Within r2SCAN meta-GGA, Sn2Hf3B3 (space group P-6m2, #187) is found to have a formation energy per atom of -0.72 eV per atom.
GaBiSr2O6 (space group P21/c, #14) was studied in HSE06 hybrid DFT, where its formation energy per atom equals -1.99 eV per atom.
Within r2SCAN meta-GGA, Ba6NiGe14Si9O54 (space group P3) is found to have a formation energy per atom of -2.42 eV per atom.
ZnCu23As7PoS32 (space group Cm, #8) was studied in HSE06 hybrid DFT, where its formation energy per atom equals -0.29 eV per atom.
Within r2SCAN meta-GGA, Hf2NaN3 (space group Fddd, #70) is found to have a formation energy per atom of -1.62 eV per atom.
nickel chromate (NiCrO4) (space group Cmcm, #63) was studied in r2SCAN+U+rVV10, where its formation energy per atom equals -1.54 eV per atom.
Within r2SCAN+rVV10, Ca3Mg2RuO3 (space group P4/nmm) is found to have a formation energy per atom of -2.14 eV per atom.
K2Gd2Y2O3NI5 (space group C2/m) was studied in HSEsol, where its formation energy per atom equals -2.36 eV per atom.
Within r2SCAN+rVV10, Pa3AgO8 (space group P-3m1, #164) is found to have a formation energy per atom of -3.36 eV per atom.
Within r2SCAN meta-GGA, Mg3Nb6O11 (space group P-3m1) is found to have a formation energy per atom of -2.68 eV per atom.
Hf3Sc2CN4 (space group I4/mmm, #139) was studied in r2SCAN meta-GGA, where its formation energy per atom equals -1.91 eV per atom.
Within HSE06 hybrid DFT, TaCa2O4F (space group Pnma, #62) is found to have a formation energy per atom of -3.31 eV per atom.